Q: What does r²SCAN+rVV10 give for KYHgSe3 [Cmcm]?
A: The n-type DOS effective mass is 0.25 m₀, the N_C (300 K) is 3.2e+18 per cm³, the ΔE to next CB is 0.92 eV, the effective mass (holes) is 0.73 m₀, the hole DOS effective mass is 1.0 m₀ and the effective DOS N_v (T = 300 K) is 2.6e+19 per cm³.

Task: estimate the r²SCAN result for Sr3Ge2B6O16 [P-1].
Answer: B/G 1.80, v_l 6.24 km/s, transverse sound velocity 3.53 km/s, average speed of sound 3.92 km/s, T_Debye 526 K and minimum lattice thermal conductivity 1.5 W m⁻¹ K⁻¹

Q: What does r²SCAN give for Pd2Pt3Cu [P-3m1] (remark: metallic, and in good metals electrons carry most of the heat)?
A: The electronic thermal conductivity LσT at 300 K (Wiedemann–Franz) is 66 W m⁻¹ K⁻¹, the B/G is 3.50, the v_l is 4.28 km/s, the transverse sound velocity is 1.95 km/s, the average speed of sound is 2.19 km/s, the T_Debye is 267 K and the minimum lattice thermal conductivity is 0.76 W m⁻¹ K⁻¹.

Task: estimate the r²SCAN+rVV10 result for 155Gd Mössbauer spectroscopy of Gd2I5 [P2_1/m].
Answer: average isomer shift relative to the SmPd3 source 0.65 mm/s